Crystal; Case; Theory; Remark; Reaction enthalpy ΔHr (298 K) [kJ/mol]
gas-phase protolysis Cu(iPr-amd) + (CH3)3CNH2 → Cu((CH3)3CNH) + HiPr-amd; HiPr-amd: N,N'-diisopropylacetamidine, iPr-amd: N,N'-diisopropylacetamidinate; PBE0-D3(BJ)//ωB97X-D3(BJ); the same calculation in ωB97M-V missed its lab check on transition metals' reaction enthalpies; 65.0